Simulation summary

With optB88-vdW//rev-vdW-DF2, we obtain for breakdown of SiI2CH3 already adsorbed on molybdenum (110) into CH3* and SiI2* (remark: the same calculation in rev-vdW-DF2 missed its lab check; a reactant or product has no intact minimum; further bonds break past the saddle) an activation energy from the adsorbed reactant of 1.04 eV.
With rev-vdW-DF2, we obtain for the reaction SiH3N(C(CH3)(NCH3))(CH3)* → Me-amd* + SiH3* on Ru(10-15) (Me-amd: N,N'-dimethylacetamidinate) (remark: this method missed its lab check; it probably has a faster way to split; further bonds break past the saddle) an activation energy from the adsorbed reactant of 0.88 eV and an Ea,app (from the gas-phase reactant) of -3.82 eV.